Formula & Symmetry & Method & Remark & Result \\
\hline
triclinic C$_{11}$H$_{12}$N$_{2}$O$_{3}$S & P$\bar{1}$, no. 2 & r2SCAN+rVV10 & - & shortest C–S distance 1.69 Å \\
orthorhombic intermetallic Mg$_{2}$Pt & Pnma, no. 62 & DFT (r2SCAN) & - & shortest Mg–Pt distance 2.61 Å \\
CsErZnTe3 & Cmcm & r2SCAN+rVV10 & - & shortest Zn–Te distance 2.63 Å; shortest Er–Te distance 3.04 Å; shortest Cs–Te distance 3.81 Å \\
triclinic C$_{12}$H$_{16}$Cl$_{4}$N$_{2}$O$_{6}$Pd & P$\bar{1}$, no. 2 & r2SCAN+rVV10 & - & shortest H–O distance 0.97 Å; shortest N–H distance 1.03 Å; shortest H–C distance 1.08 Å; shortest C–O distance 1.22 Å; closest C–C contact distance 1.38 Å; shortest H–Cl distance 2.24 Å \\
monoclinic C$_{4}$H$_{3}$CuI$_{2}$N$_{2}$ & P2$_{1}$/c, no. 14 & r2SCAN+rVV10 & - & shortest C–H distance 1.08 Å; shortest C–N distance 1.34 Å; shortest Cu–N distance 1.96 Å; shortest C–I distance 2.10 Å; shortest Cu–I distance 2.68 Å \\
monoclinic silver zinc zirconium fluoride Ag$_{2}$ZnZr$_{2}$F$_{14}$ & C2/m, no. 12 & DFT (r2SCAN) & Its Ag is formally divalent, but has no moment here. Opposed spins weren't tried, and may lie lower and have a far wider gap, so this state and its values may be false & shortest Ag–F distance 2.00 Å; shortest Zr–F distance 2.00 Å; shortest Zn–F distance 2.02 Å \\
Ni2Sb3 & R-3c & DFT (r2SCAN) & - & shortest Ni–Sb distance 2.53 Å \\
cubic intermetallic YTiZn$_{4}$ & F$\bar{4}$3m, no. 216 & DFT (r2SCAN) & - & closest Zn–Zn contact distance 2.60 Å; shortest Ti–Zn distance 3.07 Å; shortest Y–Zn distance 3.07 Å \\